1. tetragonal RuNiIr in I4mm: rev-vdW-DF2 density of states within about 0.2 eV of the Fermi energy 1.346 states/eV per atom, Fermi-surface average of v_F 3.543 10⁵ m/s
2. cubic ZrPd2In in Fm-3m: WC density of states within about 0.2 eV of the Fermi energy 0.692 states/eV per atom, Fermi-surface average of v_F 3.931 10⁵ m/s
3. tetragonal Ca3Sc2Os in P4/mmm: vdW-DF3-opt1 density of states within about 0.2 eV of the Fermi energy 0.823 states/eV per atom
4. cubic SrPbFeTaO6 in F-43m: DFT (PBEsol) (remark: not the ground state) density of states within about 0.2 eV of the Fermi energy 0.151 states/eV per atom, electron spin polarization in an energy window around E_F 12.92 %, maximum atom-resolved spin moment 3.870 μ_B